DFT results

ordered In$_{0.5}$Ga$_{0.5}$S [P$\bar{3}$m1, trigonal], two-dimensional crystal, 3-layer-thick film / r2SCAN+rVV10 (remark: doubtful) / electron affinity: 4.14 eV
ordered Hg$_{0.25}$Mg$_{0.75}$S$_{0.75}$Se$_{0.25}$(11$\bar{2}$0) surface [P3m1, trigonal], film 10.3 angstroms in thickness / HSE03 / electron affinity: 3.82 eV
AgLiCl$_{2}$(10$\bar{1}$0) surface [R$\bar{3}$m, rhombohedral], film 5.4 angstroms in thickness / PBEsol / electron affinity: 3.55 eV
platinous sulfide(101) surface [P4$_{2}$/mmc, tetragonal], film 15.3 angstroms in thickness / PBE0@PBE / electron affinity: 4.59 eV